formula	space group	case	method	remark	result
In<sub>2</sub>TaNbO<sub>8</sub> (indium tantalum niobium oxide)	C2	-	r2SCAN meta-GGA	-	mean Ta–neighbor distance (5 nearest neighbors) 1.988 Å; mean Nb–neighbor distance (5 nearest neighbors) 1.955 Å
MnBi2GeS6	R3	-	r2SCAN meta-GGA	not the ground state; doubtful	calculated largest eigenvalue gap in the neighborhood of the Fermi level 0.662 eV
MgZnO<sub>2</sub> (magnesium zinc oxide)	Pmma	Ga replacing Zn (Ga<sub>Zn</sub>) (site 1 of 2), 1 in 8	PET-MAD-S 1.6 (machine-learned potential)	-	ΔE<sub>sub</sub> 0.76 eV
Cd<sub>4</sub>HgS<sub>3</sub>Te<sub>2</sub>	Cm	(010) surface, 8.6 Å film	r2SCAN meta-GGA	-	valence band maximum below the vacuum level 5.81 eV
LaPdAuGe<sub>2</sub> (lanthanum palladium gold germanide)	P4/nmm	-	r2SCAN meta-GGA	-	electronic density of states near the Fermi level (within about 0.2 eV) 0.383 states/eV per atom
SrPtSi (strontium platinum silicide)	P4/nmm	-	optPBE-vdW	-	calculated band-gap energy 0.00 eV
intermetallic SrZrCu<sub>10</sub>	Pmmm	neutral Cu monovacancy (V<sub>Cu</sub>) (site 4 of 5), 24-atom cell	r2SCAN+rVV10	-	electronic density of states near the Fermi level (within about 0.4 eV) 0.530 states/eV per atom
Ti2TaNbC4	I4/mmm	neutral C vacancy (next to 1 Nb, 1 Ta and 4 Ti), 32-atom cell	r2SCAN meta-GGA	-	electronic density of states near the Fermi level (within about 0.4 eV) 0.302 states/eV per atom
reidite (ZrSiO<sub>4</sub>)	-	Br replacing O (Br<sub>O</sub>), 1 in 16	DFT-LDA	doubtful: it includes the strain energy of another functional's geometry	ΔE<sub>sub</sub> 7.91 eV
tetragonal rutile SnO<sub>2</sub>	-	Na replacing Sn (Na<sub>Sn</sub>), 25% Na	r2SCAN meta-GGA	-	lattice constant a 4.839 Å; c-axis length 3.294 Å; mean dopant-site bond length (CN = 6) 2.242 Å; relative change in volume per atom 6.333 %
Ti<sub>3</sub>Sn<sub>6</sub>S<sub>6</sub>P<sub>2</sub>Se<sub>10</sub>	Cm	far pair	r2SCAN+D3(BJ)	-	electronic density of states near the Fermi level (within about 0.4 eV) 0.225 states/eV per atom
LiMgBN2	I-4m2	(100) surface, 7.6 Å film	DFT-LDA	-	CBM depth below vacuum 2.61 eV